Simulation summary

Calculations on Sc on Al's site next to Ti on Al's site in wurtzite AlN (P63mc) (charge -1, spin 1, about Cs symmetry, nucleus: Al with 4 N at 1.84 to 1.90 Å, 3.16 Å from the atom with the most spin, mean of 2 alike) with DD-PBE0 on HSE06 geometries (remark: the isotropic part lacks core polarization) yield an isotropic ²⁷Al hyperfine coupling a of 5.02 MHz and an axial ²⁷Al hyperfine coupling b (A∥ = a + 2b) of 0.57 MHz.
Calculations on the Zr-Si pair (ZrAl–SiAl) in α-aluminium oxide (#167) (charge +1, spin 1/2, about C1 symmetry, nucleus: Al with 6 O at 1.84 to 1.98 Å, 3.57 Å from the atom with the most spin) with hybrid DFT (HSE06) (remark: this charge is never the stable one; the isotropic part lacks core polarization) yield an isotropic ²⁷Al hyperfine coupling a of 8.93 MHz and an axial ²⁷Al hyperfine coupling b (A∥ = a + 2b) of 0.75 MHz.